DFT results

Q: What does ωB97M-V//r2SCAN+rVV10 give for 1,4-di-tert-butyl-1,4-diazabutadiene adsorbed on α-cristobalite SiO2(101) with 4.9 single silanols per nm² (coverage 0.61 per nm², intact) (remark: the same calculation in r2SCAN+rVV10 missed its lab check)?
A: The adsorbate binding energy Eb (more negative = stronger binding) is -1.10 eV.

Q: What does r²SCAN give for a Zn atom (bonded to 4 O; to 5 O without the defect; 2.16 Å from the defect) at an O vacancy (charge +2; the missing O was bonded to 1 Ga and 2 Zn; nearest metals Zn at 2.2 Å, Ga at 2.5 Å, Zn at 2.8 Å, Ga at 3.1 Å and Ga at 3.5 Å) in glassy InGaZnO4 (remark: such values missed their lab check; a learned potential made the glass)?
A: The C_Q(⁶⁷Zn) is 14.7 MHz and the asymmetry ηQ of the quadrupole coupling tensor is 0.62.